{"compound": "FrLiF2", "space_group": "C2/c", "method": "r2SCAN + SOC", "energy separation of the spin-split valence bands [meV]": 0.00, "spin-splitting parameter α of the valence band [eV Å]": 0.00, "conduction-band spin splitting Δc [meV]": 0.00, "spin-splitting parameter α of the conduction band [eV Å]": 0.00}
{"compound": "Rb2CeAc2O6", "space_group": "C2/m", "method": "r2SCAN + SOC", "energy separation of the spin-split valence bands [meV]": 0.00, "spin-splitting parameter α of the valence band [eV Å]": 0.00, "conduction-band spin splitting Δc [meV]": 0.00, "spin-splitting parameter α of the conduction band [eV Å]": 0.00}
{"compound": "Cs2(H3PO4)(SeO4)", "space_group": "P21/c", "method": "r2SCAN + SOC", "energy separation of the spin-split valence bands [meV]": 0.00, "spin-splitting parameter α of the valence band [eV Å]": 0.00, "conduction-band spin splitting Δc [meV]": 0.00, "spin-splitting parameter α of the conduction band [eV Å]": 0.00}
{"compound": "Fr3Rb(TeO3)2", "space_group": "P-3m1", "method": "r2SCAN + SOC", "energy separation of the spin-split valence bands [meV]": 0.00, "spin-splitting parameter α of the valence band [eV Å]": 0.00, "conduction-band spin splitting Δc [meV]": 0.00, "spin-splitting parameter α of the conduction band [eV Å]": 0.00}
{"compound": "Cu2HfSeS2", "space_group": "C2/m", "method": "r2SCAN + SOC", "energy separation of the spin-split valence bands [meV]": 0.00, "spin-splitting parameter α of the valence band [eV Å]": 0.00, "conduction-band spin splitting Δc [meV]": 0.00, "spin-splitting parameter α of the conduction band [eV Å]": 0.00}
{"compound": "C10H10Cl2Cr2N2O6", "space_group": "P2_1/c", "method": "r2SCAN + SOC", "energy separation of the spin-split valence bands [meV]": 0.00, "spin-splitting parameter α of the valence band [eV Å]": 0.00, "conduction-band spin splitting Δc [meV]": 0.00, "spin-splitting parameter α of the conduction band [eV Å]": 0.00}
{"compound": "BaCuSiTe3", "space_group": "Pc", "method": "r2SCAN + SOC", "energy separation of the spin-split valence bands [meV]": 9, "spin-splitting parameter α of the valence band [eV Å]": 0.26, "conduction-band spin splitting Δc [meV]": 25, "spin-splitting parameter α of the conduction band [eV Å]": 0.17}
{"compound": "Ba3Hf2Se7", "space_group": "Cmmm", "method": "r2SCAN + SOC", "energy separation of the spin-split valence bands [meV]": 0.00, "spin-splitting parameter α of the valence band [eV Å]": 0.00, "conduction-band spin splitting Δc [meV]": 0.00, "spin-splitting parameter α of the conduction band [eV Å]": 0.00}
{"compound": "SrBiO2I", "space_group": "Cmcm", "method": "r2SCAN + SOC", "energy separation of the spin-split valence bands [meV]": 0.00, "spin-splitting parameter α of the valence band [eV Å]": 0.00, "conduction-band spin splitting Δc [meV]": 0.00, "spin-splitting parameter α of the conduction band [eV Å]": 0.00}
{"compound": "elpasolite Rb2KScF6", "space_group": "Fm-3m", "method": "r2SCAN + SOC", "energy separation of the spin-split valence bands [meV]": 0.00, "spin-splitting parameter α of the valence band [eV Å]": 0.00, "conduction-band spin splitting Δc [meV]": 0.00, "spin-splitting parameter α of the conduction band [eV Å]": 0.00}
{"compound": "C13H13NO2S", "space_group": "P2_1", "method": "r2SCAN + SOC", "energy separation of the spin-split valence bands [meV]": 0.00, "conduction-band spin splitting Δc [meV]": 0.00}
{"compound": "SnS (stannous sulfide)", "space_group": "Fddd", "method": "r2SCAN + SOC", "energy separation of the spin-split valence bands [meV]": 0.00, "spin-splitting parameter α of the valence band [eV Å]": 0.00, "conduction-band spin splitting Δc [meV]": 0.00, "spin-splitting parameter α of the conduction band [eV Å]": 0.00}
{"compound": "Cs2CeW3O12", "space_group": "R-3m", "method": "r2SCAN + SOC", "energy separation of the spin-split valence bands [meV]": 0.00, "spin-splitting parameter α of the valence band [eV Å]": 0.00, "conduction-band spin splitting Δc [meV]": 0.00, "spin-splitting parameter α of the conduction band [eV Å]": 0.00}
{"compound": "TlTaO4", "space_group": "P2/c", "method": "r2SCAN + SOC", "energy separation of the spin-split valence bands [meV]": 0.00, "spin-splitting parameter α of the valence band [eV Å]": 0.00, "conduction-band spin splitting Δc [meV]": 0.00, "spin-splitting parameter α of the conduction band [eV Å]": 0.00}
{"compound": "Li5YS4", "space_group": "Immm", "method": "r2SCAN + SOC", "energy separation of the spin-split valence bands [meV]": 0.00, "spin-splitting parameter α of the valence band [eV Å]": 0.00, "conduction-band spin splitting Δc [meV]": 0.00, "spin-splitting parameter α of the conduction band [eV Å]": 0.00}
{"compound": "C3H6N14O2", "space_group": "P-1", "method": "r2SCAN + SOC", "energy separation of the spin-split valence bands [meV]": 0.00, "spin-splitting parameter α of the valence band [eV Å]": 0.00, "conduction-band spin splitting Δc [meV]": 0.00, "spin-splitting parameter α of the conduction band [eV Å]": 0.00}